Within optB88-vdW//r²SCAN+rVV10, the reaction pyridine → C5H4N* + H* (by C-H scission) on bare Mo(110) (1.12 nm² cell) (remark: r2SCAN+rVV10 missed its lab check on barriers) is found to have an activation energy from the adsorbed state of 0.78 eV and an ETS relative to the separated reactants of -1.87 eV.
Within CCSD(T)//ωB97X-D3(BJ), the gas-phase dissociative electron attachment e⁻ + Si(iPr)Cl2 → SiCl2⁻ + iPr (remark: not checked against measurements) is found to have a thermodynamic threshold (T = 0 K) of 0.60 eV.
a pair of neutral Tc and In atoms in vacuum (lowest-energy electronic solution found, head-on encounter, energy as ECM) was studied in scalar-relativistic ωB97M-V (remark: not checked against measurements), where its r_min at 1000 eV equals 0.701 angstrom and its r_min at 3000 eV equals 0.502 angstrom.
As incorporated on the N sublattice in beta-silicon nitride in P63/m, hexagonal (S = 1/2 center of charge -3 and roughly C1 symmetry, on the N site coordinated by 3 Si at 1.74 Å on average) was studied in r²SCAN on HSE06 geometries (remark: this charge is never the stable one), where its total arsenic spin population equals 0.24 electrons, its total nitrogen spin population equals 0.27 electrons and its total silicon spin population equals 0.50 electrons.
Within r²SCAN+rVV10, a single Rh adatom on Cu(110) (remark: this method missed its lab check on barriers) is found to have a lowest hopping diffusion barrier of 0.428 eV, a hopping diffusion barrier along the second easiest direction of 2.048 eV and an activation barrier for atomic exchange between the adatom and the surface layer of 0.363 eV.
Within rev-vdW-DF2, an adsorbed Cr monomer on clean θ-TaN(0001) (Ta-terminated) (remark: the same calculation in r2SCAN+rVV10 missed its lab check on metal adatoms) is found to have an energy change on adsorbing an isolated atom on the surface (negative if bound) of -3.440 eV.
Within transition-state theory on rev-vdW-DF2//r²SCAN+rVV10 (no better than guessing on published processes), the initial uptake of tricarbonyl(trimethylenemethane)ruthenium after the inhibitor trimethoxy(propyl)silane (100 Pa; a full layer wherever it stays) on Ru(0001) (bare) vs. AlN(0001) (top Al sites: 3/4 NH2, 1/4 NH3) (partial pressure of the precursor: 10 Pa) (remark: this method missed its lab check on sticking probabilities; first steps on ideal surfaces, not a film's selectivity; this approach missed its lab check on selectivity; uptake on AlN may be too low; uptake on Ru(0001) may be too high) is found to have a log10(R_Ru(0001)/R_AlN) for uptake at 150 °C of 10.6, a log10(R_Ru(0001)/R_AlN) for uptake at 250 °C of 8.3 and a log10(R_Ru(0001)/R_AlN) for uptake at 350 °C of 6.8.
Within ωB97M-V//r²SCAN+rVV10, the reaction O-H* + AlMe3 → O-AlMe2* + CH4 (AlMe3 = trimethylaluminium) on a-SiO2 (4.1 OH/nm²) (simulation cell cross-section 1.45 nm²) (remark: not checked against measurements; one patch of a glass that a learned potential made; the slab has a lower form) is found to have a reaction energy from the separated reactants to the adsorbed products of -2.61 eV, an E(separated products) − E(separated reactants) of -2.39 eV and an energy cost of desorbing the volatile by-product of 0.22 eV.